First-principles data

According to PBEsol + Landauer transport, interstitial F at the Σ5 (310)[001] symmetric tilt grain boundary in CsCl-type NiAl (3.86 solute atoms per nm²) (remark: the same calculation in r2SCAN missed its lab check on pure metals' clean boundaries; the solute changed the boundary's structure) has a change in specific resistance relative to the clean grain boundary of 0.551 fΩ m², an area-normalized resistance of 1.11 fΩ m², a mean reflection coefficient for electrons of 52.7 % and a Landauer–Büttiker conductance per unit area of 0.4756 ×10¹⁵ S/m².
At the r²SCAN + Landauer transport level, Cl solute at the Σ9 (114)[1-10] STGB in bcc Mo (interstitial, 2.37 solute atoms per nm²) (remark: this method missed its lab check on pure metals' clean boundaries) shows a change in specific resistance relative to the clean grain boundary of 0.186 fΩ m², an area-normalized resistance of 1.08 fΩ m², a mean reflection coefficient for electrons of 57.0 % and a Landauer–Büttiker conductance per unit area of 0.5290 ×10¹⁵ S/m².
At the PBEsol + Landauer transport level, interstitial O at the asymmetric 22° grain boundary (10 -9 -1 7)/(5 -11 6 7) in hcp Ru (site ranked 70 of 136 from the most stable by a learned potential, 0.84 solute atoms per nm²) (remark: the same calculation in r2SCAN missed its lab check on pure metals' clean boundaries) shows a change in specific resistance relative to the clean grain boundary of 0.066 fΩ m², an area-normalized resistance of 0.733 fΩ m², a 1 − T̄ for electrons incident from the (10 -9 -1 7) grain (T̄ = mean transmission probability) of 53.1 %, a 1 − T̄ for electrons incident from the (5 -11 6 7) grain (T̄ = mean transmission probability) of 54.2 % and a Landauer–Büttiker conductance per unit area of 0.7321 ×10¹⁵ S/m².
At the PBEsol + Landauer transport level, interstitial F at an asymmetric Σ75 (3 -4 0)/(2 -11 10) GB in fcc Cu, 52.2° (site ranked 1 of 62 from the most stable by a learned potential, 1.04 solute atoms per nm²) (remark: the same calculation in r2SCAN missed its lab check on pure metals' clean boundaries) shows a change in specific resistance relative to the clean grain boundary of 0.066 fΩ m², an area-normalized resistance of 0.261 fΩ m², a mean reflection coefficient for electrons of 23.4 % and a Landauer–Büttiker conductance per unit area of 0.8957 ×10¹⁵ S/m².
At the r²SCAN + Landauer transport level, interstitial C at the asymmetric 52.2° grain boundary (3 -4 0)/(2 -11 10) (Σ75) in CsCl-type RuAl (site ranked 113 of 125 from the most stable by a learned potential, 0.75 solute atoms per nm²) (remark: this method missed its lab check on pure metals' clean boundaries) shows a change in specific resistance relative to the clean grain boundary of 0.242 fΩ m², an area-normalized resistance of 1.58 fΩ m², a 1 − T̄ for electrons incident from the (3 -4 0) grain (T̄ = mean transmission probability) of 68.2 %, a 1 − T̄ for electrons incident from the (2 -11 10) grain (T̄ = mean transmission probability) of 68.3 % and a Landauer–Büttiker conductance per unit area of 0.4315 ×10¹⁵ S/m².
According to r²SCAN + Landauer transport, Al at the Σ5 (210)[001] symmetric tilt grain boundary in fcc Rh (substituting for Rh, 6.19 solute atoms per nm²) (remark: this method missed its lab check on pure metals' clean boundaries; may not be converged) has a change in specific resistance relative to the clean grain boundary of 0.456 fΩ m², an area-normalized resistance of 0.764 fΩ m², a mean reflection coefficient for electrons of 64.3 % and a Landauer–Büttiker conductance per unit area of 0.8413 ×10¹⁵ S/m².
According to PBEsol + Landauer transport, interstitial H at the (113) twin boundary of C54-TiSi2 (2.79 solute atoms per nm², with a the shortest axis and c the longest) (remark: the same calculation in r2SCAN missed its lab check on pure metals' clean boundaries; may not be converged) has a change in specific resistance relative to the clean grain boundary of 0.21 fΩ m², an area-normalized resistance of 1.86 fΩ m², a mean reflection coefficient for electrons of 52.8 % and a Landauer–Büttiker conductance per unit area of 0.2832 ×10¹⁵ S/m².
At the r²SCAN + Landauer transport level, Ni substituting for Si at the asymmetric 104° grain boundary (2 -3 5)/(-1 0 -1) in MnP-type NiSi (lowest arrangement found, 1.58 antisite atoms per nm²) (remark: this method missed its lab check on pure metals' clean boundaries; includes any change in the boundary's own structure; may depend on the cell's size; may not be converged) shows a change in specific resistance relative to the clean grain boundary of 0.004 fΩ m².
According to LAK + Landauer transport, Al at the Σ5 (310)[001] symmetric tilt grain boundary in fcc Ir (substituting for Ir, 4.28 solute atoms per nm²) (remark: the same calculation in r2SCAN missed its lab check on pure metals' clean boundaries; may not be converged) has a change in specific resistance relative to the clean grain boundary of 0.314 fΩ m², an area-normalized resistance of 1.13 fΩ m², a mean reflection coefficient for electrons of 69.5 % and a Landauer–Büttiker conductance per unit area of 0.6135 ×10¹⁵ S/m².
At the PBEsol + Landauer transport level, substitutional W on Co sites at the Σ11 (113)[1-10] STGB in fluorite CoSi2 (2.13 solute atoms per nm²) (remark: the same calculation in r2SCAN missed its lab check on pure metals' clean boundaries; may not be converged) shows a change in specific resistance relative to the clean grain boundary of -0.14 fΩ m², an area-normalized resistance of 1.74 fΩ m², a mean reflection coefficient for electrons of 58.4 % and a Landauer–Büttiker conductance per unit area of 0.3367 ×10¹⁵ S/m².